triclinic C6Cl8O4 (P-1, triclinic) was studied in rVV10, where its frequency of the lowest Γ-point optical mode (negative values denote imaginary frequencies) equals 41.36 1/cm.

Within r²SCAN, Lu3AlTe6 (R-3) is found to have an electron effective mass m* of 0.51 m_e.